Computed values

Within DFT (r2SCAN), Mg2Cd2Te3S (Pm) is found to have a me* of 0.16 m_e. Within DFT (PBEsol), Ba3La4O9 (R-3) is found to have a me* of 0.46 m_e. Na2Al2S3Te (C2, #5) was studied in DFT-LDA, where its me* equals 0.27 m_e. Within DFT (PBEsol), silver strontium iodide (Ag2SrI4) (C2/m, #12) is found to have a me* of 0.27 m_e. LaYTe2F2 (P2/m, #10) was studied in DFT (PBEsol), where its me* equals 0.38 m_e. Within WC, K2MnF2Cl4 (I4/mmm, #139) is found to have a me* of 1.06 m_e. Si3CO8 (C2, #5) was studied in DFT (r2SCAN), where its me* equals 0.51 m_e. strontium cadmium oxide (SrCdO2) (R-3m, #166) was studied in vdW-DF2, where its me* equals 0.25 m_e. CsAuS3 (C2/c) was studied in DFT-LDA (remark: doubtful), where its me* equals 0.95 m_e. CsScSeTe (R3m, #160) was studied in MS-B86bl, where its me* equals 0.63 m_e. Cs3PO2S2 (Imm2, #44) was studied in DFT (r2SCAN), where its me* equals 0.45 m_e. In3AlO6 (R-3) was studied in DFT (r2SCAN), where its me* equals 0.24 m_e. MgAg2SiSSe3 (Cm) was studied in DFT (PBEsol), where its me* equals 0.14 m_e. Li5PS (P4/mmm, #123) was studied in DFT (r2SCAN), where its me* equals 0.49 m_e. Al4PAs2Sb (P-42m, #111) was studied in vdW-DF3-opt2, where its me* equals 0.18 m_e. strontium calcium bromide (SrCaBr4) (Cmmm, #65) was studied in DFT-LDA, where its me* equals 0.41 m_e. Within DFT (PBEsol), CsNa2SbSeS3 (Cm) (remark: doubtful) is found to have a me* of 0.90 m_e. cesium gold cadmium selenide (CsAuCdSe2) (Cmme, #67) was studied in DFT (PBEsol), where its me* equals 0.29 m_e. Within DFT (r2SCAN), BeAg2SiO4 (I-4, #82) is found to have a me* of 0.42 m_e. strontium lithium magnesium phosphide (Sr3Li2Mg2P4) (P-3m1, #164) was studied in hybrid DFT (HSE06), where its me* equals 0.42 m_e. calcium magnesium carbide (CaMgC4) (Cmmm, #65) was studied in SCAN, where its me* equals 0.47 m_e. Rb2Au6Se3S (Cm, #8) was studied in DFT (r2SCAN), where its me* equals 0.36 m_e. Zr4S2TeSe5 (P1, #1) was studied in TASK, where its me* equals 0.49 m_e. cesium potassium gallium iodide (Cs2K2GaI5) (C2, #5) was studied in DFT (r2SCAN) (remark: doubtful), where its me* equals 0.71 m_e. Within DFT (PBEsol), beryllium mercury zinc telluride (BeHgZn2Te4) (P-4m2, #115) is found to have a me* of 0.08 m_e. Within DFT (PBEsol), Sc2BiAsO6 (R3m, #160) is found to have a me* of 0.69 m_e. Within rVV10, AlInO2Cl2 (Pmm2, #25) is found to have a me* of 0.37 m_e. Within MVS, magnesium cadmium oxide (MgCdO2) (I-42d, #122) is found to have a me* of 0.29 m_e. Na8SF6 (R-3) was studied in LDA+U, where its me* equals 0.46 m_e. Within DFT (r2SCAN), LaAlTa2O8 (Imm2) is found to have a me* of 1.27 m_e. K4Li4SeSTe2 (I4mm, #107) was studied in DFT (r2SCAN), where its me* equals 0.31 m_e. Within DFT-LDA, Sb2SeS3 (Cm, #8) is found to have a me* of 0.24 m_e.